{"compound": "InAgNi4", "space_group": "F-43m", "method": "PBEsol+DMFT", "remark": "not the ground state", "largest screened d-shell local moment in the paramagnetic phase [Bohr magnetons]": 0.166, "max. d-shell μ_inst [Bohr magnetons]": 1.000}
{"compound": "TaNb2W8", "space_group": "C2/m", "system": "(110) surface, 9.3 Å film", "method": "HSEsol", "electronic DOS in a window of about ±0.2 eV centered on the Fermi energy [states/eV per atom]": 0.616}
{"compound": "Ni2FeMn", "space_group": "R3m", "system": "(11-20) surface, 7.3 Å thick layer", "method": "r²SCAN", "remark": "doubtful", "E_vac − E_F [eV]": 4.0}
{"compound": "CuSbS", "space_group": "Pnma", "system": "(010) surface, 4.0 Å film", "method": "GGA-PBEsol", "surface energy [J/m2]": 0.4}
{"compound": "Rb2K2Mg4Bi3Sb", "space_group": "I4mm", "method": "r2SCAN+rVV10", "remark": "doubtful: it includes the strain energy of another functional's geometry", "energy relative to the composition-weighted average of RbKMg2Bi2 and RbKMg2Sb2 in their P4mm forms [meV per atom]": 1.494}
{"compound": "CuAg8", "space_group": "P-1", "system": "(001) surface, 18.3 Å thick layer", "method": "r²SCAN", "surface energy [J/m2]": 1.1}
{"compound": "AlZn2NO2", "space_group": "Cmc21", "system": "(100) surface, 9.5 Å thick layer", "method": "r2SCAN+D3(BJ)-ATM", "surface energy [J/m2]": 1.1}
{"compound": "Zn4Pt4La3", "space_group": "C2/m", "system": "La_Pt⁰ center (next to 2 Zn), 33-atom supercell, referenced to the pure elements", "method": "r²SCAN", "energy of formation [eV]": 3.5}
{"compound": "SrPdAs", "space_group": "P63/mmc", "method": "HSE", "remark": "doubtful", "electronic DOS in a window of about ±0.4 eV centered on the Fermi energy [states/eV per atom]": 0.339}
{"compound": "Mg2Zn2S3Te", "space_group": "Cm", "method": "GGA-PBEsol", "average electron effective mass [mₑ]": 0.19}
{"compound": "AgPd4", "space_group": "R-3m", "system": "(10-11) surface, 7.1 Å thick layer", "method": "r²SCAN", "electronic DOS in a window of about ±0.2 eV centered on the Fermi energy [states/eV per atom]": 1.666}
{"compound": "Sn3ZrS7Se", "space_group": "Pm", "method": "DFT-LDA", "remark": "doubtful: it includes the strain energy of another functional's geometry", "E_f [eV per atom]": -0.7}
{"compound": "Ga2ZrHf", "space_group": "I41md", "system": "(110) surface, 8.1 Å thick layer", "method": "TM", "electronic DOS in a window of about ±0.2 eV centered on the Fermi energy [states/eV per atom]": 0.835}
{"compound": "CuRh3Ti2", "space_group": "P-3m1", "system": "V_Rh⁰ center (next to 3 Cu, 6 Rh and 5 Ti), 36-atom supercell", "method": "HSE", "electronic DOS in a window of about ±0.4 eV centered on the Fermi energy [states/eV per atom]": 0.269}
{"compound": "B8N3P4As", "space_group": "Pmm2", "method": "DD-r2SCANH", "calculated widest DOS gap near the Fermi level E_F [eV]": 1.492, "calculated ε(lowest unoccupied) − ε(highest occupied) [eV]": 1.492}
{"compound": "InNiY2", "space_group": "P4/mmm", "system": "(110) surface, 9.6 Å thick layer", "method": "HSE", "remark": "doubtful", "electronic DOS in a window of about ±0.2 eV centered on the Fermi energy [states/eV per atom]": 0.454}